{"formula": "AuSr2", "sg": "Fm-3m", "xc": "DFT (r2SCAN)", "energy of formation [eV/atom]": -0.53}
{"formula": "HgCdZn2Se4", "sg": "I-42m", "xc": "DFT (r2SCAN)", "hole mass (harmonic mean over directions) [m_e]": 0.189, "highest zone-centre vibration of the computed cell [cm⁻¹]": 204.3}